formula & symmetry & case & functional & remark & result & measured \\
\hline
MgCd3S2Se2 & R3m & at p = 1.5 GPa & r²SCAN & - & average volume per atom 25.7 A^3/atom & - \\
TiMo2Sb & P42/mmc & - & PBEsol & - & bulk modulus K 206 GPa & - \\
Co2PtPdSi2 & P4mm & ε_[110] = +2.25%, uniaxial & r²SCAN & without LO-TO splitting & highest phonon wavenumber at q = 0 (without LO–TO splitting) 436 cm^-1 & - \\
silver(III) oxide (Ag2O3) & Fdd2 & biaxially strained by -3% in the (100) plane, cell otherwise fixed & PBEsol & without LO-TO splitting & highest phonon wavenumber at q = 0 (without LO–TO splitting) 614 cm^-1 & - \\
AgAlTe2 & I-42d & - & HSE06 & - & length of lattice vector a 6.385 angstrom; lattice constant c 12.10 angstrom; density 5.254 g cm⁻³; mean distance to the closest neighbouring atom 2.675 angstrom & a = 6.309, c = 11.85 Å (chalcopyrite, 298 K) \\
SiN2 & Pa-3 & - & r²SCAN & - & static dielectric constant 10.7 & - \\
La2CoGaSb & P4/mmm & - & r2SCAN+rVV10 & - & calculated bandgap 0.00 eV & - \\
Fe2Co3Ge & P-3m1 & - & MACE-MPA-0 (machine-learned potential) & - & ΔH_f -0.13 eV atom⁻¹ & - \\